Computed values

| Crystal | Space group | Method | Volume [Å^3/atom] |
|---|---|---|---|
| CaScMg | P4/nmm, tetragonal | DFT (r2SCAN) | 29.4 |